DFT results

| Compound | Space group | System | Theory | Remark | Result |
|---|---|---|---|---|---|
| CuInSn | P4/nmm | neutral Cu-on-Sn antisite, 24-atom cell, from the pure elements | PBEsol | - | energy of formation 0.62 eV |
| K<sub>2</sub>ZrCl<sub>4</sub>Br<sub>2</sub> | No. 87 | - | MS2 | doubtful: it includes the strain energy of another functional's geometry | heat of formation -2.00 eV atom⁻¹ |
| Mo<sub>8</sub>Cr | No. 139 | - | SevenNet-l3i5 (machine-learned potential) | - | shear modulus (VRH average) 36.32 GPa; Young's modulus (Voigt–Reuss–Hill average) 104.2 GPa; C11 339.4 GPa; C12 221.5 GPa; C13 223.6 GPa; C33 354.1 GPa |
| Pd2Ge | I4/mmm | - | r2SCAN-L | - | average DOS within approximately ±0.4 eV of the Fermi level 0.370 states/eV per atom |